Computed values

- [Sr(C₅H₇O₂)(H₂O)₆]⁺ in aqueous solution, dodecahedral, singlet, ligand bound by 2 carbonyl O; ligand, in any protonation state: acetylacetonate: ωB97M-V/SMD//B3LYP-D4 with no outer waters intrinsic atomic orbital partial charge on strontium 1.78 e, intrinsic atomic orbital charge on the acetylacetonate ligand -0.88 e, IAO group charge averaged over the water ligands 0.02 e, net atomic charge of the most positive H from IAO population analysis 0.425 e
- neutral complex [Sr(C₂O₄)(H₂O)₆] in water, square antiprismatic, singlet, ligand bound by 2 carboxyl O; ligand, in any protonation state: oxalate: ωB97M-V/SMD//B3LYP-D4 with no outer waters intrinsic atomic orbital partial charge on strontium 1.77 e, intrinsic atomic orbital charge on the oxalate ligand -1.92 e, IAO group charge averaged over the water ligands 0.02 e, net atomic charge of the most positive H from IAO population analysis 0.422 e
- aqueous [Sr(H3SiO4)(H2O)6]⁺, distorted dodecahedral, singlet, ligand bound by 1 O and 1 OH, protonated at O ×2 and coordinated O; ligand, in any protonation state: silicate: ωB97M-V/SMD//B3LYP-D4 with no outer waters intrinsic atomic orbital partial charge on strontium 1.80 e, net charge on the H₃SiO₄ ligand from IAO population analysis -0.87 e, IAO group charge averaged over the water ligands 0.01 e, net atomic charge of the most positive H from IAO population analysis 0.425 e